Calculated properties

- antiperovskite Li3SeH, (111) plane strained biaxially by +1%, remaining dimensions unchanged: hybrid DFT (HSE06) mean nearest-neighbour distance 2.134 angstrom, minimum first-shell coordination distance d_min of H 1.972 angstrom, longest H–X distance (X = first-shell neighbor) 1.972 angstrom
- Ag2SnSSe2 [Cmc21], +2.25% shear strain between [010] and [100]: hybrid DFT (HSE06) mean nearest-neighbour distance 2.525 angstrom, minimum first-shell coordination distance d_min of Ag 2.604 angstrom, longest Ag–X distance (X = first-shell neighbor) 2.721 angstrom
- SnGeS4, ultrathin sheet, lattice fixed to that of SnGeSe4: DFT (r2SCAN) mean nearest-neighbour distance 2.504 angstrom, thickness between the outermost atoms 2.752 angstrom, average S-site bond length (3 nearest neighbors) 2.550 angstrom
- Sn5Pb3Si2 [Imm2], (010) plane strained biaxially by -4.5%, remaining dimensions unchanged: DFT (r2SCAN) mean nearest-neighbour distance 2.669 angstrom, minimum first-shell coordination distance d_min of Si 2.580 angstrom, longest Si–X distance (X = first-shell neighbor) 2.651 angstrom